Computed values

Formula, Symmetry, System, Functional, Remark, "Mean distance from N to 2 O neighbours (for the defect's N, 96-site cell, one k-point) [Å]", Net spin moment [μB]
monoclinic hafnium(IV) oxide, "P2_1/c, monoclinic", "Ca_Hf-N_O pair, C1-symmetric defect at the 3-fold O site, q = +3", r2SCAN, the structure may be metastable in r2SCAN, 1.404, 0